| compound | symmetry | system | functional | average κ$_{L}$ at 300 K [W/m-K] | phonon thermal conductivity κ$_{ph}$ in the plane normal to c at 300 K [W/m-K] | lattice thermal conductivity in the c direction at 300 K [W/m-K] | directionally averaged lattice thermal conductivity at 300 K without isotope scattering [W/m-K] | observed |
|---|---|---|---|---|---|---|---|---|
| dimagnesium silicate | #227 | uniaxially strained by +3% along [111] | PET-MAD-S 1.6 (machine-learned potential) | 22.68 | 22.91 | 22.22 | 23.22 | unstrained Mg2SiO4 (Pnma): thermal conductivity = 0.034 W/(cm K) (ceramic, 298 K, sintered, bulk density 2.8 g/cm3); unstrained Mg2SiO4 (forsterite, Pnma): thermal conductivity = 5.573 W/(m K) |